Simulation summary

Mo4N3 (R-3m, rhombohedral) by SOGGA => volume 11 Å³ per atom
BaBi5 (C2/m) by HSE06 => volume 35 Å³ per atom
Ti5Ru (Cmmm), +2% uniaxial strain along [100] by CHGNet 0.3.0 (machine-learned potential) (remark: doubtful: it relaxed to a cell whose proportions differ from the given one's by over 8%) => volume 16 Å³ per atom
TiTaWAl (F-43m, cubic) by PET-MAD-S 1.6 (machine-learned potential) => volume 16 Å³ per atom
MnFeZn4 (P4/mmm, tetragonal), -0.8% axial strain in the [100] direction by PET-OMat-S (machine-learned potential) => volume 14 Å³ per atom
SrCuSb (P-6m2, hexagonal) by LDA => volume 25 Å³ per atom
Ta2AlCo5 (C222, orthorhombic), -1.2% axial strain in the [100] direction by r2SCAN => volume 13 Å³ per atom
Pd3O8 (R-3, rhombohedral) by SevenNet-l3i5 (machine-learned potential) => volume 11 Å³ per atom